Simulation summary

[ωB97M-V without VV10//ωB97X-D3(BJ)] gaseous AlH2(NEt2), name: (diethylamido)dihydridoaluminium: total dipole moment = 1.15 D
[scalar-relativistic r2SCAN] an isolated pair of neutral Tc and Hg atoms, lowest electronic state found, positive if the Hg end is positive: dipole moment with the atoms 1.5 Å apart = 0.20 D, dipole moment with the atoms 1.6 Å apart = -1.04 D, dipole moment with the atoms 1.8 Å apart = -1.93 D, dipole moment with the atoms 2 Å apart = -0.30 D, dipole moment with the atoms 2.2 Å apart = -0.27 D, dipole moment with the atoms 2.4 Å apart = -0.22 D
[scalar-relativistic r2SCAN] free pair of neutral beryllium and selenium atoms, lowest state identified, negative values mean the selenium end is negative: dipole moment with the atoms 0.8 Å apart = 1.02 D, dipole moment with the atoms 0.9 Å apart = 0.25 D, dipole moment with the atoms 1 Å apart = -0.88 D, dipole moment with the atoms 1.1 Å apart = -2.05 D, dipole moment with the atoms 1.2 Å apart = -2.91 D, dipole moment with the atoms 1.3 Å apart = -3.47 D
[scalar-relativistic r2SCAN] free pair of neutral indium and lead atoms, lowest state identified, negative values mean the lead end is negative: dipole moment with the atoms 1.5 Å apart = 0.01 D, dipole moment with the atoms 1.6 Å apart = -0.12 D, dipole moment with the atoms 1.8 Å apart = -0.37 D, dipole moment with the atoms 2 Å apart = -0.61 D, dipole moment with the atoms 2.2 Å apart = 0.01 D, dipole moment with the atoms 2.4 Å apart = -0.21 D
[scalar-relativistic r2SCAN] free pair of neutral bromine and bismuth atoms, lowest state identified, negative values mean the bismuth end is negative: dipole moment with the atoms 2.4 Å apart = 1.65 D
[ωB97M-V without VV10//ωB97X-D3(BJ)] gaseous GaMe3, name: trimethylgallium (TMGa): total dipole moment = 0.01 D
[scalar-relativistic r2SCAN] free pair of neutral germanium and tin atoms, lowest state identified, negative values mean the tin end is negative: dipole moment with the atoms 0.3 Å apart = -0.74 D, dipole moment with the atoms 0.35 Å apart = -1.31 D, dipole moment with the atoms 0.4 Å apart = -2.05 D, dipole moment with the atoms 0.45 Å apart = -1.77 D, dipole moment with the atoms 0.5 Å apart = -1.94 D, dipole moment with the atoms 0.6 Å apart = -1.20 D
[ωB97M-V without VV10//ωB97X-D3(BJ)] gaseous n-C3F7I, name: heptafluoro-1-iodopropane: total dipole moment = 1.04 D